First-principles data

Al(N(CH3)2)2(Me-amd) adsorbed on Al/Cu-terminated η2-CuAl(001) (axes b < c < a), Me-amd: N,N'-dimethylacetamidinate | detailed balance with unit sticking on rev-vdW-DF2 (remark: this method missed its lab check on binding energies) | log10 of the rate constant for desorption in s⁻¹ at 200 °C -8.4 | log10 of the rate constant for desorption in s⁻¹ at 300 °C -3.0 | log10 of the rate constant for desorption in s⁻¹ at 400 °C 0.8
AlCp adsorbed on Al/Cu-terminated θ-CuAl2(101) | detailed balance with unit sticking on rev-vdW-DF2 (remark: this method missed its lab check on binding energies) | log10 of the rate constant for desorption in s⁻¹ at 200 °C -0.8 | log10 of the rate constant for desorption in s⁻¹ at 300 °C 2.1 | log10 of the rate constant for desorption in s⁻¹ at 400 °C 4.0
Ni(acac)2 adsorbed on Ni/Si-terminated NiSi(010) (axes b < a < c), acac: acetylacetonate | detailed balance with unit sticking on optB88-vdW//rev-vdW-DF2 (remark: the same calculation in rev-vdW-DF2 missed its lab check on binding energies) | log10 of the rate constant for desorption in s⁻¹ at 200 °C -20.6 | log10 of the rate constant for desorption in s⁻¹ at 300 °C -13.6 | log10 of the rate constant for desorption in s⁻¹ at 400 °C -8.8
Al(CH3)2Cp adsorbed on Al/Ru-terminated RuAl(110) | detailed balance with unit sticking on rev-vdW-DF2 (remark: this method missed its lab check on binding energies; an adsorbate's ring lies on the surface, and has nearly left its metal; some starts fell apart, so it may be short-lived) | log10 of the rate constant for desorption in s⁻¹ at 200 °C -12.0 | log10 of the rate constant for desorption in s⁻¹ at 300 °C -6.3 | log10 of the rate constant for desorption in s⁻¹ at 400 °C -2.4
Ir(EtCp)(cod) adsorbed on Ir(100), cod: 1,5-cyclooctadiene | detailed balance with unit sticking on rev-vdW-DF2 (remark: this method missed its lab check on binding energies) | log10 of the rate constant for desorption in s⁻¹ at 200 °C -0.9 | log10 of the rate constant for desorption in s⁻¹ at 300 °C 2.5 | log10 of the rate constant for desorption in s⁻¹ at 400 °C 4.7
AlCp adsorbed on Al-terminated NiAl(100) | detailed balance with unit sticking on optB88-vdW//rev-vdW-DF2 (remark: the same calculation in rev-vdW-DF2 missed its lab check on binding energies; an adsorbate's ring lies on the surface, and has nearly left its metal) | log10 of the rate constant for desorption in s⁻¹ at 200 °C -9.7 | log10 of the rate constant for desorption in s⁻¹ at 300 °C -4.8 | log10 of the rate constant for desorption in s⁻¹ at 400 °C -1.4
PH3 adsorbed on Al-terminated Ni2Al3(10-11) | detailed balance with unit sticking on optB88-vdW//rev-vdW-DF2 (remark: the same calculation in rev-vdW-DF2 missed its lab check on binding energies) | log10 of the rate constant for desorption in s⁻¹ at 200 °C 8.0 | log10 of the rate constant for desorption in s⁻¹ at 300 °C 9.2 | log10 of the rate constant for desorption in s⁻¹ at 400 °C 10.0